Calculated properties

* Si, (Sb<sub>Si</sub> + Si<sub>i</sub>) complex, M<sub>tot</sub> = 1 μ_B at q = +2, M<sub>tot</sub> = 0 μ_B at q = +1: DD-r²SCAN + one-dimensional multiphonon theory with HSE06 coupling (remark: it has rearranged away from the named sites; the pair isn't bound at some charges; from an extrapolated curve; other routes probably dominate; such values missed their lab check badly, and real capture can be far faster) hole capture cross section by direct multiphonon emission at 300 K for the defect in charge state +1 1.7e-18 cm²
* monoclinic Ga<sub>2</sub>O<sub>3</sub>, (C<sub>O</sub> + V<sub>O</sub>) complex, at O sites with 4 Ga neighbors (average 2.01 Å) and 3 Ga neighbors (average 1.87 Å), spin moment 1 μB in the -1 charge state and 0 μB in the -2 charge state, with the -1 charge state in a metastable structure: HSE06 + one-dimensional multiphonon theory (remark: one charge is never the lowest (negative U); the carrier changes its orbital on the way; the host also self-traps holes; from an extrapolated curve; other routes probably dominate; such values missed their lab check badly, and real capture can be far faster) hole capture cross section by direct multiphonon emission at 300 K for the defect in charge state -2 2.4e-22 cm², hole capture cross section by direct multiphonon emission at 150 K for the defect in charge state -2 3.9e-23 cm², hole capture cross section by direct multiphonon emission at 450 K for the defect in charge state -2 2.9e-21 cm², hole capture coefficient C<sub>p</sub> at 300 K by direct multiphonon capture, initial charge state -2 1.5e-15 cm³/s, E<sub>a</sub>(σ<sub>p</sub>) near 300 K, q = -2 before capture 0.13 eV
* α-Al<sub>2</sub>O<sub>3</sub>, (Mg<sub>Al</sub> + V<sub>O</sub>) complex, M<sub>tot</sub> = 1 μ_B at q = 0, M<sub>tot</sub> = 0 μ_B at q = -1: r²SCAN + one-dimensional multiphonon theory with HSE06 coupling (remark: from an extrapolated curve; other routes probably dominate; such values missed their lab check badly, and real capture can be far faster) hole capture cross section by direct multiphonon emission at 300 K for the defect in charge state -1 2.3e-22 cm²
* tetragonal SrTiO<sub>3</sub> [I4/mcm], Mo<sub>Ti</sub> defect, M<sub>tot</sub> = 0 μ_B at q = +2, M<sub>tot</sub> = 1 μ_B at q = +1: HSE06 + one-dimensional multiphonon theory (remark: the carrier changes its orbital on the way; depends on the cell's size; may include a distortion of the host itself; from an extrapolated curve; such values missed their lab check badly, and real capture can be far faster) σ<sub>n</sub> (direct multiphonon, 300 K, q = +2) 1.8e-14 cm², σ<sub>n</sub> (direct multiphonon, 150 K, q = +2) 3.3e-14 cm², σ<sub>n</sub> (direct multiphonon, 450 K, q = +2) 1.3e-14 cm², direct multiphonon electron capture coefficient at 300 K for the defect in charge state +2 2.1e-07 cm³/s, thermal activation energy of σ<sub>n</sub> near 300 K, electron capture at q = +2 -0.02 eV
* GaAs, (As<sub>Ga</sub> + H<sub>i</sub>) complex, total magnetic moment 0 μB for q = +1 and 1 μB for q = 0, metastable configuration at q = +1: r²SCAN + one-dimensional multiphonon theory with HSE06 coupling (remark: one charge is never the lowest (negative U); other routes probably dominate; such values missed their lab check badly, and real capture can be far faster) σ<sub>n</sub> (direct multiphonon, 300 K, q = +1) 1.4e-18 cm², hole capture cross section by direct multiphonon emission at 300 K for the defect in charge state 0 2.7e-20 cm²
* 4H-SiC [P63mc], N on C's site next to a vacancy of C, on the hexagonal site of C and the quasi-cubic site of C, net spin 0 μB at charge +1 and 1 μB at charge 0, in a metastable form at charge +1: HSE06 + one-dimensional multiphonon theory (remark: other routes probably dominate; such values missed their lab check badly, and real capture can be far faster) hole capture cross section by direct multiphonon emission at 300 K for the defect in charge state 0 1.4e-19 cm², hole capture cross section by direct multiphonon emission at 150 K for the defect in charge state 0 7.3e-20 cm², hole capture cross section by direct multiphonon emission at 450 K for the defect in charge state 0 3.6e-19 cm², hole capture coefficient C<sub>p</sub> at 300 K by direct multiphonon capture, initial charge state 0 1.3e-12 cm³/s, E<sub>a</sub>(σ<sub>p</sub>) near 300 K, q = 0 before capture 0.05 eV
* cassiterite (SnO<sub>2</sub>), V<sub>O</sub> defect, M<sub>tot</sub> = 0 μ_B at q = +2, M<sub>tot</sub> = 1 μ_B at q = +1: HSE06 + one-dimensional multiphonon theory (remark: from an extrapolated curve; near or past the s-wave limit, so it only shows fast capture; such values missed their lab check badly, and real capture can be far faster) σ<sub>n</sub> (direct multiphonon, 300 K, q = +2) 2.8e-12 cm², σ<sub>n</sub> (direct multiphonon, 150 K, q = +2) 5.1e-12 cm², σ<sub>n</sub> (direct multiphonon, 450 K, q = +2) 1.9e-12 cm², direct multiphonon electron capture coefficient at 300 K for the defect in charge state +2 6.8e-05 cm³/s, thermal activation energy of σ<sub>n</sub> near 300 K, electron capture at q = +2 -0.02 eV
* AlN, Ta<sub>Al</sub> defect, M<sub>tot</sub> = 1 μ_B at q = +1, M<sub>tot</sub> = 2 μ_B at q = 0: r²SCAN + one-dimensional multiphonon theory with HSE06 coupling (remark: the carrier changes its orbital on the way; other routes probably dominate; depends on where the coupling is taken; such values missed their lab check badly, and real capture can be far faster) σ<sub>n</sub> (direct multiphonon, 300 K, q = +1) 2e-17 cm²
* monoclinic HfO<sub>2</sub> [P2<sub>1</sub>/c], (S<sub>O</sub> + H<sub>i</sub>) complex, O site, CN = 3 (Hf), d<sub>avg</sub> = 2.08 Å, M = 1 μB (q = +2), 0 μB (q = +1): HISS + one-dimensional multiphonon theory with HSE06 coupling (remark: it has rearranged away from the named sites; one charge is never the lowest (negative U); the host also self-traps holes; such values missed their lab check badly, and real capture can be far faster) hole capture cross section by direct multiphonon emission at 300 K for the defect in charge state +1 6.2e-19 cm²
* MgO, B<sub>Mg</sub> defect, M<sub>tot</sub> = 0 μ_B at q = +1, M<sub>tot</sub> = 1 μ_B at q = 0: r²SCAN + one-dimensional multiphonon theory with HSE06 coupling (remark: such values missed their lab check badly, and real capture can be far faster) hole capture cross section by direct multiphonon emission at 300 K for the defect in charge state 0 5e-24 cm²
* GaN, (Ca<sub>Ga</sub> + V<sub>Ga</sub>) complex, M<sub>tot</sub> = 1 μ_B at q = +1, M<sub>tot</sub> = 0 μ_B at q = 0: HSE06 + one-dimensional multiphonon theory (remark: the same atoms are lower as another defect; the carrier moves to other atoms on the way, and a lower barrier may exist; depends on where the coupling is taken; such values missed their lab check badly, and real capture can be far faster) hole capture cross section by direct multiphonon emission at 300 K for the defect in charge state 0 2.6e-15 cm², hole capture cross section by direct multiphonon emission at 150 K for the defect in charge state 0 3e-15 cm², hole capture cross section by direct multiphonon emission at 450 K for the defect in charge state 0 2.8e-15 cm², hole capture coefficient C<sub>p</sub> at 300 K by direct multiphonon capture, initial charge state 0 2.6e-08 cm³/s, E<sub>a</sub>(σ<sub>p</sub>) near 300 K, q = 0 before capture 0.00 eV
* beta-Si<sub>3</sub>N<sub>4</sub>, (C<sub>Si</sub> + Hf<sub>Si</sub>) complex, M<sub>tot</sub> = 1 μ_B at q = -1, M<sub>tot</sub> = 0 μ_B at q = -2: DD-r²SCAN + one-dimensional multiphonon theory with HSE06 coupling (remark: it has rearranged away from the named sites; the carrier changes its orbital on the way; one vibration describes it poorly; from an extrapolated curve; other routes probably dominate; such values missed their lab check badly, and real capture can be far faster) hole capture cross section by direct multiphonon emission at 300 K for the defect in charge state -2 7.4e-16 cm²